{"compound": "Cs₆Tl₂ScTe₄F₂₃", "space_group": "P2/m", "method": "r2SCAN+rVV10", "density [g/cm³]": 4.77, "cohesive energy [eV/atom]": 3.86}
{"compound": "La3MoN5", "space_group": "I4/mcm", "method": "r2SCAN", "energy of formation [eV/atom]": -1.4}
{"compound": "Ba4CuZn3Si19", "space_group": "R3c", "system": "(11-23) surface", "method": "r2SCAN", "surface energy [J/m2]": 0.9}
{"compound": "chalcopyrite BeSiAs2", "space_group": "I-42d", "system": "(102) surface", "method": "r2SCAN", "surface energy [J/m2]": 1.1}
{"compound": "Ga₇BN₈", "space_group": "Cm", "method": "r2SCAN", "density [g/cm³]": 5.98, "energy above competing phases [meV/atom]": 136, "cohesive energy [eV/atom]": 4.63}
{"compound": "(011) Cu₃VSe₄ surface", "space_group": "Pmn2₁", "method": "r2SCAN", "remark": "may be polar", "surface energy [J/m2]": 0.3}
{"compound": "TaWCN", "space_group": "P-6", "method": "r2SCAN", "theoretical band gap [eV]": 0.0}
{"compound": "(111) NbGaSi surface", "space_group": "Cmcm", "method": "r2SCAN", "surface energy [J/m2]": 1.8}